{"compound": "CuPt-ordered InGaP₂", "experimental value": "band gap 1.85 eV (CuPt-ordered, 298 K, ordered alloy, smallest gap observed)", "method": "AM05", "calculated band-gap energy [eV]": 0.67}
{"compound": "(001) Cu₂MnSn surface", "space_group": "Cmcm", "system": "4.3 Å film", "method": "DFT-PBEsol", "net magnetic moment μ [Bohr magnetons per atom]": 1.00}
{"compound": "MoSeTe", "space_group": "P6₃mc", "system": "sheet, 2 layers", "method": "HSE06@PBE", "calculated band-gap energy [eV]": 1.17}
{"compound": "(110) MoRu surface", "space_group": "Pm3̄m", "system": "11.0 Å film", "method": "DFT-PBEsol", "remark": "doubtful: the cells may differ in a second way, such as a distortion that only some of them made, so their differences needn't come from the stated change", "DOS within ~0.2 eV of EF [states/eV per atom]": 1.032}